interstitial H near the orthorhombic HfO2(100)/amorphous SiO2 interface, 3.5 Å into the orthorhombic HfO2 from interface 1, bonded to 1 O at charge +1, bonded to 3 Hf at charge -1 / hybrid DFT (HSE06) (remark: one site in one model; shallow levels aren't counted) / stable charge with the Fermi level at the VBM of orthorhombic HfO2: 1 e / stable charge with the Fermi level at the CBM of orthorhombic HfO2: -1 e